rev-vdW-DF2 with HSE06 band edges run on zinc-blende GeSi (F-43m), Bi on Ge's site, with the pure elements as reservoirs (remark: not checked against measurements) finished: ΔHf (EF = E_VBM + Eg/2) = 1.64 eV, defect charge state q (EF at midgap) = 1 e
rev-vdW-DF2 run on H-transfer step from adsorbed CH3C(CH)CC(CH)CH3 to the Ru(10-11) surface, CH3C(CH)CC(CH)CH3* → CH3C(C)CC(CH)CH3* + H* (remark: not checked against measurements) finished: reaction energy at infinite separation of the adsorbed species = -0.30 eV
HISS run on near-interfacial V_O in an amorphous Al2O3/InGaZn4O7 bilayer, both layers amorphous, 6.4 Å from interface 1 in a-InGaZn4O7, coordinated by 1 Ga, 1 In and 2 Zn (remark: one site in one model; a metastable level in HSE06; the same calculation in HSE06 missed its lab check) finished: Et − Ev (+1/0), a-InGaZn4O7 = 2.29 eV
LC-ωPBE-D3(BJ)/SMD//B3LYP-D4 run on the aqueous cleavage of the Ge-Ge bond of GeH2(GeH3)-GeH3 (a cluster model of germanium) by HF with H3O⁺, 3 further explicit waters, etchant at 1 mol/L, its parts already together, direct path with no adduct (remark: this method missed its lab check; the change with temperature is unreliable; ωB97M-V's barriers for Ge and SiGe are far above those from measured etch rates) finished: log10 of the reaction rate per bond in 1/s from the Eyring equation at 80 °C with the preassociated etchant complex at 1 M = -16.4
rev-vdW-DF2 run on Al(C2H5)2* + ScCl3* -> Al(C2H5)2Cl* + ScCl2* on Al/Sc-terminated Al3Sc (111) (remark: this method puts whole depositions too far uphill) finished: reaction energy at infinite separation of the adsorbed species = 0.72 eV
DFT (r2SCAN) run on wurtzite Al0.75Sc0.25N with substitutional Si (4.17% of cations) and substitutional C (4.17% of anions), zero external stress, random alloy modelled by one Al34Sc12Si2C2N46 SQS finished: c-axis longitudinal speed of sound under open-circuit conditions = 9.34 km/s
HISS run on an O vacancy in amorphous InGaZnO4 (cooled at 270 K/ps) (remark: a learned potential made the glass; not checked against measurements; some of its traps are shallow in r2SCAN, and may ionise in a larger cell) finished: site-to-site standard deviation of the +2/0 thermodynamic transition level = 0.41 eV, standard deviation of the (+2/0) charge transition level over sites, after any downhill hop in each charge state = 0.41 eV, site-to-site standard deviation of the ε(+2/0) charge-transition level, both charge states at the same site = 0.37 eV
RPBE run on (30-31)[1-210] symmetric tilt grain boundary in hcp Zr (remark: not checked against measurements; a lower structure may exist; the work of separation may be too high; may not be converged; may depend on the cell's size) finished: work of separation per unit area = 2.72 J/m²
HSEsol run on wurtzite ZnO (P63mc), Ru on Zn's site, in its lowest form at each charge (remark: not checked against measurements) finished: ΔV_rel (q = +1, EF = EV) = 7.8 Å3, relaxation volume at charge +1, Fermi level at the bottom of the conduction band = 10.1 Å3, change in formation energy per unit tensile biaxial strain in the (001) plane for charge state +1 with the Fermi level at the valence band maximum = -92 meV/%, strain derivative of the defect formation energy under uniaxial tension along [100], charge state +1, Fermi level at the VBM = -25 meV/%
LAK ΔSCF on r2SCAN geometries run on amorphous 1:3:2 indium-gallium-zinc oxide, O atom (neighbours Ga at 1.86 Å (which has 4 O), Zn at 2.09 Å (4 O), In at 2.13 Å (5 O), In at 2.39 Å (6 O)), sample 2, generated by quenching, no defect introduced (remark: not checked against measurements; a learned potential made the glass) finished: O 1s core-level shift (CLS) from the mean O binding energy in the pristine film = -0.25 eV
r2SCAN molecular dynamics run on p(2×2)-reconstructed Si(100) slab (initially adsorbate-free, tilted dimers) with HBr added at an areal density of 3.4 nm⁻², recoil ejection of Br from the surface, 5.01 eV primary knock-on atom Br in the topmost position, 1 Br–Si bond to the slab, directed along the normal toward vacuum, 1.18 nm² cell, 0 K, one simulation finished: attractive force drawing Br back to the surface after 16.19 fs = 2.23 eV/Å, attractive force drawing Br back to the surface after 33.79 fs = 2.20 eV/Å, attractive force drawing Br back to the surface after 53.59 fs = 1.94 eV/Å, attractive force drawing Br back to the surface after 77.79 fs = 1.47 eV/Å, attractive force drawing Br back to the surface after 110.79 fs = 0.53 eV/Å
PBE0-D3(BJ) run on gaseous ZrPh4 finished: μ = 0.00 D, HOMO eigenvalue = -7.13 eV, computed HOMO–LUMO gap = 5.38 eV, zero-point vibrational correction = 942.3 kJ/mol, standard molar entropy at 298 K = 689 J/(mol K), harmonic ν̃ of the most intense IR band = 272 1/cm